{"compound": "SrPbHf2O6", "space_group": "#44", "system": "-0.75% (100) biaxial strain", "method": "r2SCAN", "theoretical energy gap [eV]": 4.01}